DFT results

Crystal, Symmetry, System, Theory, Remark, Result
Ga4BAs5, I-4, -, r2SCAN, without LO-TO splitting, top zone-centre optical mode 559 cm^-1
Al1 In1 N4 Sc2, "P2/m, monoclinic", +2.4% uniaxial strain along [100], DD-RSH-CAM, -, calculated bandgap 2.80 eV